CuAu-I Ga₀.₅Al₀.₅As, Ni(Ga), ordered alloy by DD-RSH-CAM => shortest Ni–As bond length, q = 0 2.47 Å, Δr(Ni) from the lattice site, q = 0 0.08 Å, shortest Ni–As bond length, q = -1 2.47 Å, Δr(Ni) from the lattice site, q = -1 0.08 Å